Q: What does r²SCAN give for W2Sb (P4/nmm, No. 129)?
A: The energy of formation is 0.20 eV/atom.

Q: What does DD-r2SCANH with spin-orbit coupling give for Rb2CuVTe4 (Fddd, No. 70)?
A: The excess of the least direct gap over the band gap by DD-r2SCANH is 0.16 eV.

Task: estimate the r2SCAN+U result for La2MnO4 (P42/ncm).
Answer: net moment 0.00 μB/atom

Task: estimate the r²SCAN result for Mg8TiHg6Zn (Pmm2, No. 25) (remark: with spin-orbit coupling).
Answer: energy above competing phases 81 meV/atom